Computed values

compound & symmetry & case & theory & V/N [Å3/atom] \\
\hline
Y$_{3}$TiO$_{6}$ & P$\bar{6}$2m, #189 & - & DFT (PBEsol) & 16.8 \\
KBH$_{8}$O$_{7}$ & P$\bar{1}$, #2 & - & PBE+D3(BJ) & 9.4 \\
CuAlTe2 & I-42d & -2.4% uniaxial strain along [110] & SevenNet-l3i5 (machine-learned potential) & 27.7 \\
lithium indium oxide (LiInO$_{2}$) & P4/nmm, #129 & - & SevenNet-0+D3(BJ) (machine-learned potential) & 11.7 \\
Bi$_{3}$SbTe$_{6}$ & Pm, #6 & +2.4% [100] uniaxial strain & rev-vdW-DF2 & 34.6 \\
CaZnPt$_{2}$F$_{12}$ & P$\bar{1}$, #2 & - & DFT (PBE) & 14.5 \\
ZrSe & P63/mmc & - & revPBE & 20.2 \\
LiAgTa$_{2}$O$_{6}$ & R32, #155 & - & DFT (PBE) & 11.8 \\